Simulation summary

compound	symmetry	method	remark	result
In3Ga2AlSb6	C222	HSE06	-	calculated band gap 0.56 eV
CdCu2GeTeSe3	Cm	LDA	doubtful: it includes the strain energy of another functional's geometry	formation energy -0.24 eV per atom
Ba2Sr2AsSbCl2	P2/m	r²SCAN+D3(BJ)-ATM	-	calculated band gap 1.12 eV
InGa2Al3As4BiSb	Cm	r2SCAN	-	volume 26.1 Å³ per atom
Sr2PCl	R-3m	PBEsol	-	lowest optical phonon at the zone centre (negative if imaginary) 92.39 cm⁻¹; mean electronic relative permittivity 5.587; mean lattice thermal conductivity at 300 K 2.000 W/(m K); lattice thermal conductivity across the c axis at 300 K 2.435 W/(m K); lattice thermal conductivity along the c axis at 300 K 1.130 W/(m K); mean lattice thermal conductivity at 300 K with a single isotope of each element 2.012 W/(m K)
Sn2Sc2Te5	P-3m1	HSE06	-	calculated smallest direct gap 0.860 eV
Cu2InBSe4	I-4	r²SCAN+SOC	doubtful: it includes the strain energy of another functional's geometry	formation energy -0.34 eV per atom
InGaAlSb3	Cm	PBEsol	-	shear modulus (Hill average) 26.01 GPa; Young's modulus (Hill average) 66.22 GPa; highest zone-centre vibration of the computed cell 311.9 cm⁻¹; energy of mixing from Ga2AlSb3 and In2AlSb3 in the Cm structure 4.107 meV/atom; Poisson's ratio (Hill average) 0.273; Vickers hardness (empirical estimate) 3.927 GPa